First-principles data

cubic Li$_2$AgSb(100) contacted by δ-NbN(100) was studied in r²SCAN+rVV10 with HSE06 band edges (remark: this method failed a lab check: a barrier's change between two metals on one substrate), where its n-type Schottky barrier equals 0.744 eV and its p-type Schottky barrier equals -0.0792 eV.
the tetragonal niobium phosphide (103)/bcc tungsten(110) interface was studied in r²SCAN+rVV10, where its separation work equals 4.49 J m⁻², its minimum distance across the interface d$_{min}$ equals 2.37 Å and its contact potential difference (CPD) equals 0.0225 eV.
zinc-blende zinc telluride (110) contacted by fcc silver(110), lattice match 2 was studied in r²SCAN+rVV10 with HSE06 band edges (remark: this method failed a lab check: a barrier's change between two metals on one substrate), where its n-type Schottky barrier equals 1.18 eV and its p-type Schottky barrier equals 0.852 eV.
the monoclinic indium tantalate (110)/c-BN(110) interface was studied in r²SCAN+rVV10, where its separation work equals 1.83 J m⁻², its minimum distance across the interface d$_{min}$ equals 1.48 Å and its dipole-induced potential shift at the interface equals -1.52 eV.
Within r²SCAN with HSE06 band edges, rhodium silicide on a gallium arsenide (100) substrate (remark: this method failed a lab check: a barrier's change between two contacts on one III–V crystal; this method failed a lab check: a barrier's change between two nitrides or other such compounds on Si or Ge) is found to have an n-type Schottky barrier of 0.666 eV and a p-type Schottky barrier of 0.560 eV.
Within r²SCAN+rVV10 with HSE06 band edges, trigonal Ge$_2$As$_2$Te$_5$(0001) contacted by cubic SrTl(111) (remark: this method failed a lab check: a barrier's change between two metals on one substrate) is found to have an n-type Schottky barrier of 0.0882 eV and a p-type Schottky barrier of 0.363 eV.
the cubic copper(I) chloride (100)/monoclinic bismuth vanadate (010) interface was studied in r²SCAN+rVV10, where its separation work equals 0.638 J m⁻², its minimum distance across the interface d$_{min}$ equals 1.97 Å and its dipole-induced potential shift at the interface equals -0.205 eV.
P63mc ZnS(0001)A [4H polytype] on P-6m2 GaSe(0001) was studied in r²SCAN+rVV10, where its separation work equals 0.174 J m⁻², its minimum distance across the interface d$_{min}$ equals 3.40 Å and its dipole-induced potential shift at the interface equals 0.0481 eV.
the bcc lithium(110)/hexagonal nickel arsenide (10$\bar{1}$0) interface was studied in r²SCAN+rVV10, where its separation work equals 2.39 J m⁻², its minimum distance across the interface d$_{min}$ equals 2.44 Å and its contact potential difference (CPD) equals -1.89 eV.
an iridium oxide (110) contact to arsenene monolayer was studied in r²SCAN+rVV10 with HSE06 band edges (remark: the sheet didn't stay whole; this method failed a lab check: a barrier's change between two contacts, against spectra), where its n-type Schottky barrier equals 0.603 eV and its p-type Schottky barrier equals 1.50 eV.
Within r²SCAN+rVV10 with HSE06 band edges, Fm-3m Cu(110) on R-3c AlF3(01-12) (remark: this method failed a lab check: a barrier's change between two metals on one substrate) is found to have an n-type Schottky barrier of 2.01 eV and a p-type Schottky barrier of 8.74 eV.
Within r²SCAN+rVV10, the tetragonal titanium aluminide (101)/orthorhombic Ag$_5$SbS$_4$(110) interface (remark: this method failed a lab check: work of separation) is found to have a separation work of 2.34 J m⁻².
Within r²SCAN+rVV10, Fm-3m Yb(100) on I-43d Y2C3(100) is found to have a separation work of 1.98 J m⁻², a minimum distance across the interface d$_{min}$ of 2.49 Å and a contact potential difference (CPD) of -1.03 eV.
Within r²SCAN+rVV10, Pm-3m HoTl(110) on I4/mcm TlSe(211) (remark: this method failed a lab check: work of separation) is found to have a separation work of 2.37 J m⁻².
Within r²SCAN+rVV10, monolayer WSi2N4 on Co(10-10) is found to have a rigid work of separation of 0.567 J m⁻², an equilibrium interlayer distance d$_{eq}$ of 2.55 Å, a work function Φ of the contact of 4.88 eV and a vacuum level with the sheet relative to that without it of -1.47 eV.
Within r²SCAN+rVV10 with HSE06 band edges, a film of orthorhombic LiC(011) on tetragonal silver aluminum sulfide (101) is found to have a valence band offset E$_v$(film) − E$_v$(substrate) of -1.25 eV and a conduction band offset E$_c$(film) − E$_c$(substrate) of 0.206 eV.